Calculated properties

Calculations on HNMe2 adsorbed on AlN(10-10), with one OH on each top Al and one H on each top N (coverage 1.08 per nm², intact) with r2SCAN+rVV10 (remark: the surface is metastable, as it has a lower form) yield a shortest hydrogen bond (O-H···N, from the surface's H to the acceptor) of 1.71 Å.